Crystal, Symmetry, Method, Theoretical band gap [eV]
Y2Pt2Au, #71, DFT-r2SCAN, 0.00
Mg3Zn3SSe2Te3, #6, DFT-HSE06, 2.28